Computed values

| Crystal | Space group | Method | Shear modulus G [GPa] | Modulus of elasticity [GPa] |
|---|---|---|---|---|
| rubidium thallium mercury bromide (RbTlHg2Br6) | P21/m, No. 11 | r²SCAN+rVV10 | 7 | 19 |